HISS predicts that Ga2In2Ca (100) in I4/mmm, tetragonal (9.1 Å thick film) has a work function φ of 4.12 eV.
PBEsol gives YSi (yttrium monosilicide) in P2_1/m, monoclinic a Debye temperature from elastic constants of 463.2 K.
HISS gives MnAgLi2Cl6 in P1, triclinic a calculated maximum gap around the Fermi energy of 2.567 eV, a calculated energy gap between occupied and unoccupied states of 1.121 eV and a highest spin magnetic moment among all atomic sites of 3.987 Bohr magnetons.
optPBE-vdW predicts that a neutral Al vacancy in VCr2AlB4 in Pmmm (32-atom cell) has an average DOS within approximately ±0.4 eV of the Fermi level of 0.517 states/eV per atom.